| crystal | space group | system | method | remark | result |
|---|---|---|---|---|---|
| trigonal C1 Ge1 Hf1 Si1 | P3m1 | - | PET-OMAD-S (machine-learned potential) | - | bulk modulus K 107 GPa |
| rhombohedral ordered GaP0.4As0.4Sb0.2 | R3m | - | GFN1-xTB (tight binding) | - | frequency of the lowest Γ-point optical mode (negative values denote imaginary frequencies) 23.54 cm⁻¹ |
| rhombohedral Mg1 O2 Pd1 | R-3m | - | r2SCAN | without LO-TO splitting | highest optical phonon frequency at Γ 495 cm⁻¹ |
| rhombohedral As6 Ga7 P1 | R3m | (0001) in-plane biaxial strain of -3.6% | PET-MAD-S 1.6 (machine-learned potential) | - | average volume per atom 21.2 A^3/atom |
| rhombohedral ordered In0.5Al0.5P0.5As0.5 | R3m | (0001) in-plane biaxial strain of -2% | HSE06@PBE | - | theoretical min. direct gap 1.479 eV |
| β-bismuth fluoride | - | - | PBEsol | - | electron band mass 1.18 mₑ |
| orthorhombic ordered Ga0.75Al0.25Sb | Pmm2 | +1.5% [010] uniaxial strain, lateral dimensions fixed | PBEsol | - | strain energy 1.739 meV/atom; uniaxial stress σ (positive in tension) 1.389 GPa |
| TiSnS4 | P-3m1 | +2.4% biaxial strain in the (0001) plane | PET-MAD-S 1.6+D3(BJ) (machine-learned potential) | - | frequency of the lowest Γ-point optical mode (negative values denote imaginary frequencies) 32.83 cm⁻¹ |
| tetragonal Co2 Li2 O3 | P43212 | - | PBE+U | - | enthalpy of formation -1.63 eV/atom |
| tetragonal Si5 Sn1 | I-4m2 | -3.6% [100] uniaxial strain, lateral dimensions fixed | SCAN | doubtful: the gap is so narrow that the bands may be crossed or inverted | theoretical min. direct gap 0.142 eV |
| rhombohedral Al1 Mg1 O4 Sc1 | R3m | - | SCAN | - | theoretical min. direct gap 5.038 eV |
| monoclinic C2 Si1 Zr1 | Pm | - | r2SCAN | - | hole conductivity effective mass (directional harmonic mean) 0.559 mₑ |